Simulation summary

Within HSEsol, Pd7Sb [Fm-3m] is found to have a mean density of states in a window of roughly ±0.2 eV centred on EF of 0.749 states/eV per atom, a shear modulus (VRH average) of 28.96 GPa, an E_Hill of 82.77 GPa, a c11 of 205.1 GPa, a c12 of 189.8 GPa and a c44 of 64.48 GPa.
Ge2Sn4SiC [Amm2] (+1.6% uniaxial strain along [100]) was studied in HSE06 hybrid DFT, where its mean density of states in a window of roughly ±0.2 eV centred on EF equals 0.116 states/eV per atom, its E_strain equals 1.432 meV per atom and its tension-positive uniaxial stress equals 1.186 GPa.
NiAs-type IrSn [P6₃/mmc] ((11-20)-plane biaxial strain: +1.5%) was studied in HSE06 hybrid DFT, where its mean density of states in a window of roughly ±0.2 eV centred on EF equals 0.287 states/eV per atom, its ⟨vF⟩ equals 10.39 10⁵ m/s, its E_strain equals 5.621 meV per atom and its mean in-plane stress σ∥ (positive = tensile) equals 3.005 GPa.
Within DFT (PBEsol), β1-Ni₃Si is found to have a mean density of states in a window of roughly ±0.2 eV centred on EF of 0.553 states/eV per atom, a ⟨vF⟩ of 1.504 10⁵ m/s, an isotropically averaged Drude plasma energy of 1.845 eV and a direction-averaged ρλ of 24.23 10⁻¹⁶ Ω m².
Within BEEF-vdW, the Mo-Nb-Ru-Cu compound MoNbRuCu [P2/m] (with the lattice vectors of TaNbRuCu) is found to have a mean density of states in a window of roughly ±0.2 eV centred on EF of 0.883 states/eV per atom and a ⟨vF⟩ of 3.825 10⁵ m/s.
Within HSE06 hybrid DFT, CuVN₂ (copper vanadium nitride) [R-3m] is found to have a mean density of states in a window of roughly ±0.2 eV centred on EF of 0.073 states/eV per atom.
NiAs-type TiSe ((11-20)-plane biaxial strain: -1%) was studied in DFT-LDA, where its mean density of states in a window of roughly ±0.2 eV centred on EF equals 0.686 states/eV per atom, its ⟨vF⟩ equals 2.306 10⁵ m/s, its E_strain equals 2.522 meV per atom and its mean in-plane stress σ∥ (positive = tensile) equals -2.547 GPa.
Within r2SCAN meta-GGA, Ag1 Cu1 Ge1 Te4 Zn1 [I-4] ((001)-plane biaxial strain: +0.75%) is found to have a mean density of states in a window of roughly ±0.2 eV centred on EF of 0.071 states/eV per atom, an E_strain of 0.562 meV per atom and a mean in-plane stress σ∥ (positive = tensile) of 0.411 GPa.
Within HSE12s, Pt7Ni2 [P-31m] (+2.4% biaxial strain in the (11-20) plane) is found to have a mean density of states in a window of roughly ±0.2 eV centred on EF of 0.436 states/eV per atom, a spin polarisation near the Fermi level of -26.08 % and a highest spin moment of any atom of 1.661 μ_B.
TaZr₂MoP₄ (tantalum zirconium molybdenum phosphide) [Pmm2] was studied in r2SCAN meta-GGA, where its mean density of states in a window of roughly ±0.2 eV centred on EF equals 0.590 states/eV per atom.
Se2 Te2 Ti1 Zr1 [P3m1] was studied in DFT-LDA, where its mean density of states in a window of roughly ±0.2 eV centred on EF equals 0.349 states/eV per atom.
MgZr₃N (magnesium zirconium nitride) [Pmmm] was studied in MS2, where its mean density of states in a window of roughly ±0.2 eV centred on EF equals 0.546 states/eV per atom.
Within DFT (PBEsol), the Mg-Pd-Zn compound Mg₂Pd₃Zn [P4/mmm] is found to have a mean density of states in a window of roughly ±0.2 eV centred on EF of 0.276 states/eV per atom, a shear modulus (VRH average) of 48.66 GPa, an E_Hill of 128.7 GPa, a c11 of 186.1 GPa, a c12 of 74.89 GPa and a c13 of 105.5 GPa.
Zn₂LaInSi (zinc lanthanum indium silicide) [I4mm] (with the lattice vectors of Mg₂LaInSi) was studied in r2SCAN meta-GGA, where its mean density of states in a window of roughly ±0.2 eV centred on EF equals 0.565 states/eV per atom, its isotropically averaged Drude plasma energy equals 4.018 eV, its basal-plane Drude plasma energy ħω_p equals 3.823 eV, its ωp ∥ c equals 4.383 eV, its direction-averaged ρλ equals 16.86 10⁻¹⁶ Ω m² and its in-plane ρ0 × λ (⊥ c) equals 19.30 10⁻¹⁶ Ω m².
the Ni-Pt-Al compound NiPtAl₂ [P4/mmm] ([001] axis strained uniaxially by +0.8%) was studied in DFT-LDA, where its mean density of states in a window of roughly ±0.2 eV centred on EF equals 0.425 states/eV per atom and its ⟨vF⟩ equals 6.465 10⁵ m/s.
the Nb-Rh compound Nb₃Rh [Fm-3m] was studied in BEEF-vdW, where its mean density of states in a window of roughly ±0.2 eV centred on EF equals 0.695 states/eV per atom and its ⟨vF⟩ equals 3.616 10⁵ m/s.
Within HSE06 hybrid DFT, InGa2Se2 [Cm] (on the lattice of InGa2Te2) is found to have a mean density of states in a window of roughly ±0.2 eV centred on EF of 0.232 states/eV per atom.
Within DFT (PBEsol), the W-Ir compound WIr [Cmmm] (with the lattice vectors of VIr) is found to have a mean density of states in a window of roughly ±0.2 eV centred on EF of 0.692 states/eV per atom, a ⟨vF⟩ of 4.247 10⁵ m/s, an isotropically averaged Drude plasma energy of 5.749 eV and a direction-averaged ρλ of 7.945 10⁻¹⁶ Ω m².
Within HSE06 hybrid DFT, anti-CdI2-type Ti2O [P-3m1] (+1% uniaxial strain along [1-100]) is found to have a mean density of states in a window of roughly ±0.2 eV centred on EF of 0.246 states/eV per atom, a ⟨vF⟩ of 5.355 10⁵ m/s, an E_strain of 1.122 meV per atom and a tension-positive uniaxial stress of 3.056 GPa.
Within r2SCAN meta-GGA, the Ba-Ga-Al compound Ba₂GaAl [R3m] ((0001) biaxial strain, ε∥ = +4.5%, ε⊥ = 0) is found to have a mean density of states in a window of roughly ±0.2 eV centred on EF of 0.537 states/eV per atom, a ⟨vF⟩ of 2.552 10⁵ m/s, an E_strain of 31.99 meV per atom and a mean in-plane stress σ∥ (positive = tensile) of 2.502 GPa.
Co4 Cs2 S1 Se3 [Amm2] was studied in optB86b-vdW, where its mean density of states in a window of roughly ±0.2 eV centred on EF equals 0.813 states/eV per atom, its spin polarisation near the Fermi level equals 37.97 % and its highest spin moment of any atom equals 0.742 μ_B.
Within DFT (PBEsol), the Cu-Al compound CuAl [P4/mmm] is found to have a mean density of states in a window of roughly ±0.2 eV centred on EF of 0.274 states/eV per atom and a ⟨vF⟩ of 9.670 10⁵ m/s.
the Hf-Mn-Au compound Hf₂MnAu [P4/mmm] (with the lattice vectors of Hf₂MoAu) was studied in DFT-LDA, where its mean density of states in a window of roughly ±0.2 eV centred on EF equals 0.688 states/eV per atom and its ⟨vF⟩ equals 3.835 10⁵ m/s.
Within AM05, the Ta-Mo compound Ta₃Mo₅ [P4/mmm] is found to have a mean density of states in a window of roughly ±0.2 eV centred on EF of 0.473 states/eV per atom.